Within PBEsol (partly with r2SCAN force constants) + T-matrix, Zr on Si's site in 3C-SiC [F-43m] (neutral) (remark: not checked against measurements; from a small supercell, whose images affect the defect strongly) is found to have a lowest resonant phonon-scattering frequency (sharp or broad, from the scattering phase shifts) of 4.5 THz.